{"compound": "AlH3(N(CH3)3) adsorbed on Mo(110) precovered with 2.3 acac per nm²", "system": "1.75 nm² cell, acac: acetylacetonate", "method": "optB88-vdW//rev-vdW-DF2", "remark": "the same calculation in rev-vdW-DF2 missed its lab check on clean surfaces; it may split as it lands; the layer has a lower arrangement that the search missed", "adsorption energy ΔE_ads (exothermic negative) [eV]": -2.69}
{"compound": "NH₃ on NH/Ru(10-15) at a precoverage of 8.9 NH/nm²", "system": "lateral cell area: 1.35 nm²", "method": "optB88-vdW//rev-vdW-DF2", "remark": "the same calculation in rev-vdW-DF2 missed its lab check on clean surfaces", "adsorption energy ΔE_ads (exothermic negative) [eV]": -0.85, "change in adsorbate binding energy from the clean surface (positive = weakened, negative = strengthened) [eV]": 0.48}
{"compound": "H2O adsorbed on Rh(211) precovered with 1.7 acac per nm²", "system": "1.78 nm² cell, acac: acetylacetonate", "method": "rev-vdW-DF2", "remark": "this method missed its lab check on clean surfaces", "adsorption energy ΔE_ads (exothermic negative) [eV]": -0.88}